Simulation summary

Task: estimate the r2SCAN result for Sn_B in c-BN.
Answer: closest tin–nitrogen distance, charge state +1 1.88 angstrom and off-center displacement of Sn (charge state +1) 0.01 angstrom

Q: What does RPBE//rev-vdW-DF2 give for the Langmuir–Hinshelwood step cyclo[CH(O)CH₂CH₂CHCHCH₂CH₂CH](a) + O(a) → cyclo[CCH(O)CH₂CH₂CHCHCH₂CH₂](a) + OH(a) over Ir(111) (remark: not checked against measurements)?
A: The reaction energy for separately adsorbed reactants and products is -0.24 eV.

Q: What does r2SCAN give for a Zn atom (bonded to 5 O; to 4 O without the defect; 2.61 Å from the defect) at interstitial H (charge -1; as a hydroxyl; nearest metals Ga at 2.4 Å, Zn at 2.5 Å, Zn at 2.6 Å, In at 2.7 Å and In at 2.8 Å) in a-InGaZnO₄ (cooling rate 3 K/ps) (remark: such values missed their lab check; a learned potential made the glass; metals trap two of the electrons, and in HSE06 such forms are almost never as stable as charge +1; includes a lasting rearrangement of the glass)?
A: The ⁶⁷Zn quadrupolar coupling constant C_Q is 23.3 MHz and the quadrupolar asymmetry parameter ηQ is 0.47.

Q: What does ωB97M-V//ωB97X-D3(BJ) give for gaseous Si(OMe)3(O2CH) (name: (formato)trimethoxysilane)?
A: The O 2p character of the orbital vacated on vertical ionization is 78 %, the H 1s character of the orbital vacated on vertical ionization is 14 %, the C 2p character of the orbital vacated on vertical ionization is 7 % and the hole-orbital RMS radius (vertical ionisation) is 2.1 angstrom.